Calculated properties

| Crystal | Symmetry | Functional | Result |
|---|---|---|---|
| SrCaCuSe3 | Cmcm | r2SCAN+rVV10 | mean Bader basin volume (Sr) 19.2 Å³; mean Bader basin volume (Ca) 13.2 Å³; mean Bader basin volume (Cu) 14.4 Å³; mean Bader basin volume (Se) 33.3 Å³ |
| hexagonal intermetallic Y5Pb3 | #193 | DFT (r2SCAN) | mean Bader basin volume (Y) 20.9 Å³; mean Bader basin volume (Pb) 43.6 Å³ |